Simulation summary

r2SCAN meta-GGA gives vacancy-assisted diffusion of substitutional iron on aluminum sites in corundum Al₂O₃ (triply negative, unpaired electrons: 5) (remark: 1 of the search's elastic bands or relaxations gave no result, which could hide a lower path) a 3D migration barrier of 2.36 eV and a highest TS energy among impurity hops of 2.09 eV.

r2SCAN meta-GGA predicts that the (20-1) surface of Ni3Cu [C2/m] (ending in Ni over Ni and Ni) has a work function φ of 4.6 eV.

r2SCAN meta-GGA predicts that the Au₄HfIn(100) surface [C2/m] (terminated by 2 Au, with HfIn beneath) has a γ_surf of 1.3 J/m2.

r2SCAN meta-GGA predicts that the Mn₃O₁₃P₃(101̄) surface [P2₁/m] (terminated by 2 O, with Mn, half a plane of O and P beneath) (remark: The work function lies outside the usual range, so it may be wrong) has a work function φ of 7.4 eV.

r2SCAN+rVV10 predicts that the chalcopyrite GeMgSb₂(110) surface (Sb-terminated, with MgGe beneath, from the bulk band edges) has a CBM depth below vacuum of 4.1 eV.

r2SCAN+rVV10 with HSE06 band edges gives a tellurium-on-zinc antisite (Te_{Zn}) in BeTe₂Zn [Pmn2₁] (in the growth regime where the defect forms most readily) an E_f(q = +2, EF = E_VBM) of 1.62 eV, an E_f(q = +1, EF = E_VBM) of 1.68 eV, an E_f(q = 0, EF = E_VBM) of 2.10 eV, an E_f(q = -1, EF = E_VBM) of 3.42 eV and an E_f(q = -2, EF = E_VBM) of 4.83 eV.

r2SCAN with HSE06 band edges predicts that substitutional aluminum on the silicon site (Al_{Si}) in B₁₂MgSi₂ [Pnma] (multiplicity 4, Wyckoff letter c, fractional position 0.08, 0.25, 0.87) has a zero-phonon line for electron capture in charge state 0 of 1.38 eV, a lattice reorganization energy λ (e⁻ capture, initial q = 0) of 0.29 eV, an avg. phonon energy (e⁻ capture at q = 0) of 75 meV, a lower-bound estimate of the Huang–Rhys parameter S for electron trapping in charge state 0 of 3.8, a classical barrier for nonradiative electron capture in the 0 charge state of 1.05 eV and a peak photon energy emitted if electron capture by the 0 charge state is radiative of 1.10 eV.

r2SCAN meta-GGA gives MgMo₂O₇ [P2₁/c] an energy above the hull (EAH) of 6 meV/atom, a cohesive energy of 5.60 eV/atom and a ρ of 3.44 g/cc.